DFT results

According to HSE06 on r2SCAN+rVV10 geometries, SrTiO3 (perovskite, 4 f.u.) with In-for-Ti substitution (×2) and O vacancy (×1) (energetically most favorable arrangement found, stress-free monoclinic cell (Cm)) (remark: not checked against measurements) has a calculated electronic band gap of 4.28 eV.